DFT-r2SCAN gives Ga3In4AuBa2 [P-4m2] a plasma energy ħω_p of 4.19 eV, an RMS Fermi velocity of 7.00 ×10⁵ m/s, an interconnect figure of merit ρλ of 20.7 ×10⁻¹⁶ Ω m², a ħω_p,min of 2.95 eV, a ħω_p (max) of 4.69 eV and a resistivity scaling figure of merit ρλ for the best axis of 16.6 ×10⁻¹⁶ Ω m². DFT-r2SCAN predicts that Sn7Ni2Ce3 [Cmmm] has a plasma energy ħω_p of 2.66 eV, an RMS Fermi velocity of 3.92 ×10⁵ m/s, an interconnect figure of merit ρλ of 30.9 ×10⁻¹⁶ Ω m², a ħω_p,min of 1.78 eV, a ħω_p (max) of 3.25 eV and a resistivity scaling figure of merit ρλ for the best axis of 21.8 ×10⁻¹⁶ Ω m².